{"formula": "rock salt CeN(110)", "case": "3.5 Å thick film", "xc": "DFT (PBEsol)", "computed band gap [eV]": 0.00, "experiment": "bulk CeN (Fm-3m): band gap = 0 eV (a metal, no gap)"}
{"formula": "PdAuNiSn₂", "sg": "P3m1, No. 156", "xc": "hybrid DFT (HSE06)", "density of states within about 0.2 eV of the Fermi level [states/eV per atom]": 0.278}